ordered Sc0.5Al0.5N [P4/mmm], under an applied pressure of 9 GPa; GGA-PBE (remark: doubtful); static dielectric constant 59
B3 aluminum antimonide, [001] axis strained uniaxially by +1.5%; GGA-PBEsol; static dielectric constant 13; vs measured: unstrained AlSb (zincblende, F-43m): static permittivity 11
AgThCuS3 [Cmcm]; GGA-PBEsol; static dielectric constant 20
alpha-sodium aluminate, +2.4% biaxial strain parallel to (0001); GGA-PBE; static dielectric constant 10
ordered Al0.75In0.25As [P-43m], uniaxial strain ∥ [110]: +1%, transverse dimensions constant; GGA-PBE (remark: doubtful); static dielectric constant 13
InPS4 [I-4]; r²SCAN; static dielectric constant 8
cubic perovskite barium zirconate; GGA-PBE (remark: doubtful); static dielectric constant 68; vs measured: static permittivity 40 (perovskite, ceramic)
Na6S5O [P31m]; GGA-PBEsol (remark: doubtful); static dielectric constant 9
ordered In0.5Al1.5O3 [R-3]; GGA-PBEsol; static dielectric constant 11
SnHfO4 [Cmmm]; GGA-PBE; static dielectric constant 18
defect chalcopyrite CdAl2Te4; GGA-PBE; static dielectric constant 11
orthorhombic-I HfO2 [Pbca]; GGA-PBEsol; static dielectric constant 18; vs measured: HfO2 (phase not stated): static permittivity 24
cesium magnesium fluoride [Pm-3m]; GGA-PBEsol; static dielectric constant 8
Ti2CO2 [I-4m2], cell parameters taken from Ge2CO2; PBE+D3(BJ) (remark: doubtful); static dielectric constant 17
W2SSe3 [Pmn21]; PBE+D3(BJ); static dielectric constant 13
ordered Ge0.5Si0.5C [P-6m2], +0.75% biaxial strain parallel to (0001); PBE+D3(BJ); static dielectric constant 16
CaMgCl4 [C2/m], C2/m atomic arrangement with 50% mixed pairs; PBE+D3(BJ); static dielectric constant 6
LaGe2TaO8 [I-4m2]; GGA-PBE; static dielectric constant 20
B4P3N [P-43m]; GGA-PBE (remark: doubtful); static dielectric constant 10
SmSI-type hafnium nitride chloride; PBE+D3(BJ); static dielectric constant 11
ZnGeN2 [R-3m]; GGA-PBE (remark: doubtful); static dielectric constant 84
zircon-type ZrSiO4; GGA-PBEsol; static dielectric constant 13; vs measured: static permittivity 12 (zircon, ceramic, approximate value)
Ga2PAs [P-4m2]; GGA-PBE (remark: doubtful); static dielectric constant 15
Zn2HgS2Se [Cm]; DFT-LDA (remark: doubtful); static dielectric constant 13
1T-hafnium disulfide [P-3m1], +2.4% biaxial (0001) strain at constant perpendicular cell length; PBE+D3(BJ); static dielectric constant 31; vs measured: unstrained HfS2 (CdI2 type, P-3m1): static permittivity 23.1 (in the basal plane, 298 K, infrared reflectance)
CsKTe [F-43m], cell parameters taken from CsKSe; GGA-PBEsol; static dielectric constant 5
alumina [R-3], [0001] axis strained uniaxially by +1%; GGA-PBEsol; static dielectric constant 9; vs measured: unstrained Al2O3 (α, corundum, R-3c): static permittivity 9.8
GaAlAs2 [R3m], -2.4% biaxial strain in the (0001) plane, other dimensions held; GGA-PBEsol (remark: doubtful); static dielectric constant 13
Ba2H3NO6 [P-62m], +2.4% biaxial strain parallel to (0001); GGA-PBEsol; static dielectric constant 11
magnesium sulfide [P3m1]; r²SCAN; static dielectric constant 6; vs measured: MgS (rock salt, Fm-3m): static permittivity 11
lithium niobite (LiNbO2), +0.5% biaxial strain parallel to (11-20); GGA-PBEsol; static dielectric constant 15
rock salt sodium fluoride; GGA-PBEsol; static dielectric constant 5; vs measured: static permittivity 5.08 (298 K, at 5 kHz)